DFT results

According to r2SCAN+U+rVV10, triclinic copper chromate (CuCrO4) (P-1) has a B0 of 53 GPa.